First-principles data

When one impact of a neutral 25 eV Ar atom on H-terminated Si(111) with 5.2 H per nm² replaced by Cl (target at 0 K, bombarded at normal incidence, line of incidence 1.16 Å from Cl (2.0 Å above the surface) and 1.16 Å from Si (0.1 Å deep), depth zero at the highest host atom, negative on the vacuum side) is calculated with r²SCAN molecular dynamics (remark: one trajectory, not a mean), the kinetic energy of the slab (at 1.2 fs) is 0.00 eV, the kinetic energy of the slab (at 7.1 fs) is 0.00 eV, the kinetic energy of the slab (at 13 fs) is 0.01 eV, the kinetic energy of the slab (at 19 fs) is 0.30 eV, the kinetic energy of the slab (at 24.1 fs) is 2.19 eV and the kinetic energy of the slab (at 26.8 fs) is 4.27 eV.
When one impact of a neutral 25 eV Ar atom on WS$_2$ in the monolayer limit (normal incidence, aimed 0.1 Å from the highest W atom, path passing 1.77 Å from one top S and 1.80 Å from another, slab at 0 K, depth below the host's highest atom (negative above)) is calculated with r²SCAN molecular dynamics (remark: one trajectory, not a mean), the kinetic energy of the slab (at 48.3 fs) is 7.34 eV, the kinetic energy of the slab (at 63.7 fs) is 6.99 eV, the kinetic energy of the slab (at 76.7 fs) is 5.18 eV, the kinetic energy of the slab (at 88.8 fs) is 4.43 eV, the kinetic energy of the slab (at 100.4 fs) is 5.71 eV and the kinetic energy of the slab (at 111.8 fs) is 8.47 eV.
When one impact of a neutral 50 eV Ar atom on β-Si$_3$N$_4$(0001) with surface densities of 6.0 nm⁻² for OH and 6.0 nm⁻² for NH (incident along the surface normal, path 1.51 Å from H at 1.1 Å above the top and 0.44 Å from H at 0.5 Å above the top, substrate at 0 K, depths relative to the highest host atom, positive downward) is calculated with r²SCAN molecular dynamics (remark: one trajectory, not a mean), the kinetic energy of the slab (at 323.1 fs) is 5.90 eV.
When one impact of a neutral 15 eV Ar atom on Cl-covered GaN(0001), θ = 0.75 per top Ga atom (0° incidence, aimed 0.1 Å from the midpoint of the widest opening between the uppermost atoms, line of flight 0.89 Å from a Ga atom lying 0.1 Å beneath the top and 0.96 Å from a N atom lying 0.7 Å beneath the top, T$_{slab}$ = 0 K, depths below the topmost host atom (negative above)) is calculated with r²SCAN molecular dynamics (remark: one trajectory, not a mean), the kinetic energy of the slab (at 1.3 fs) is 0.00 eV, the kinetic energy of the slab (at 8.9 fs) is 0.00 eV, the kinetic energy of the slab (at 16.6 fs) is 0.01 eV, the kinetic energy of the slab (at 24.7 fs) is 0.14 eV, the kinetic energy of the slab (at 33.5 fs) is 0.99 eV and the kinetic energy of the slab (at 43.6 fs) is 2.60 eV.
We ran r²SCAN molecular dynamics on one impact of a neutral 50 eV Ar atom on Mo(110), with half a layer of O in threefold hollows (2×1) (incident along the normal, aimed at a point 0.1 Å from the middle of the widest gap between the top atoms, on a line that passes 1.57 Å from Mo 0.1 Å below the top and 1.60 Å from Mo 0.1 Å below the top, slab at 0 K, depths below the host's highest atom, negative above it) (remark: one trajectory, not a mean) and found that its kinetic energy of the slab (at 132 fs) is 8.59 eV, its kinetic energy of the slab (at 173.6 fs) is 13.10 eV and its kinetic energy of the slab (at 383.6 fs) is 9.44 eV.
When one impact of a neutral 25 eV He atom on fluorinated (-111) surface of monoclinic HfO$_2$ with 18.3 fluorine atoms per square nanometer (normal incidence, aimed 0.1 Å from the highest Hf atom, on a line passing 0.54 Å from an F 1.8 Å above the top and 0.10 Å from an Hf at the top, slab at 0 K, depths below the host's highest atom, negative above it) is calculated with r²SCAN molecular dynamics (remark: one trajectory, not a mean), the kinetic energy of the slab (at 11.7 fs) is 6.15 eV, the kinetic energy of the slab (at 13.9 fs) is 5.98 eV, the kinetic energy of the slab (at 22.7 fs) is 4.43 eV, the kinetic energy of the slab (at 31.9 fs) is 2.84 eV, the kinetic energy of the slab (at 38.7 fs) is 4.17 eV and the kinetic energy of the slab (at 47.6 fs) is 3.68 eV.
We ran r²SCAN molecular dynamics on one impact of a neutral 15 eV Ar atom on amorphous Al$_2$O$_3$ with fluorine, reconstructed (incident normally, aim point 0.1 Å from the uppermost atom, F, path passing F 1.3 Å above the top at 0.07 Å and Al at the top at 0.98 Å, slab at 0 K, depth is distance below the host's highest atom, negative above it) (remark: the total energy wasn't well conserved; one trajectory, not a mean; a learned potential made the glass) and found that its kinetic energy of the slab (at 105.2 fs) is 5.43 eV, its kinetic energy of the slab (at 147.1 fs) is 6.58 eV, its kinetic energy of the slab (at 188.8 fs) is 5.25 eV, its kinetic energy of the slab (at 229.9 fs) is 5.18 eV, its kinetic energy of the slab (at 313.9 fs) is 4.93 eV and its kinetic energy of the slab (at 355.9 fs) is 4.42 eV.
When one impact of a neutral 25 eV Xe atom on clean (100) surface of TiN (normal impact, 0.1 Å off the highest Ti site, straight-line path 0.10 Å from an Ti 0.2 Å beneath the top and 0.10 Å from an N 2.2 Å beneath the top, slab temperature 0 K, depth zero at the host's top atom, positive beneath and negative above it) is calculated with r²SCAN molecular dynamics (remark: one trajectory, not a mean), the kinetic energy of the slab (at 61.8 fs) is 9.23 eV, the kinetic energy of the slab (at 102.6 fs) is 5.87 eV, the kinetic energy of the slab (at 157.2 fs) is 8.55 eV, the kinetic energy of the slab (at 177 fs) is 8.15 eV, the kinetic energy of the slab (at 196.6 fs) is 6.25 eV and the kinetic energy of the slab (at 234.9 fs) is 5.26 eV.
When one impact of a neutral 15 eV Ar atom on WSe$_2$ in the monolayer limit (0° incidence, targeted 0.1 Å from the highest atom, which is Se, passing 0.10 Å from Se level with the top and 1.81 Å from W 1.7 Å under the top, 0 K slab, z positive into the surface from the host's highest atom) is calculated with r²SCAN molecular dynamics (remark: one trajectory, not a mean), the kinetic energy of the slab (at 1.3 fs) is 0.00 eV, the kinetic energy of the slab (at 8.9 fs) is 0.00 eV, the kinetic energy of the slab (at 16.6 fs) is 0.01 eV, the kinetic energy of the slab (at 25 fs) is 0.29 eV, the kinetic energy of the slab (at 31.4 fs) is 2.30 eV and the kinetic energy of the slab (at 49.9 fs) is 5.59 eV.
We ran r²SCAN molecular dynamics on one impact of a neutral 35 eV Ar atom on clean (100) surface of MgO (incident along the normal, aimed at a point 0.1 Å from the highest Mg atom, on a line that passes 0.10 Å from Mg at the top and 0.09 Å from O 2.1 Å below the top, slab at 0 K, depths below the host's highest atom, negative above it) (remark: the total energy wasn't well conserved; one trajectory, not a mean) and found that its kinetic energy of the slab (at 1 fs) is 0.00 eV, its kinetic energy of the slab (at 6 fs) is 0.00 eV, its kinetic energy of the slab (at 11 fs) is 0.00 eV, its kinetic energy of the slab (at 16 fs) is 0.01 eV, its kinetic energy of the slab (at 21.3 fs) is 1.28 eV and its kinetic energy of the slab (at 23.7 fs) is 7.51 eV.